Simulation summary

rhombohedral Mg4Au2P3 in R-3m by r2SCAN → width of the middle 80% of the filled Au d states 1.32 eV
hexagonal BaAuP in P63/mmc by r2SCAN → width of the middle 80% of the filled Au d states 2.49 eV
orthorhombic CaAuPb in Pnma by r2SCAN → width of the middle 80% of the filled Au d states 1.47 eV